DFT results

When Na2Mg(CO3)2 [R-3] is calculated with RPBE, the C33 is 68.0 GPa, the C44 is 12.6 GPa and the C66 is 52.1 GPa.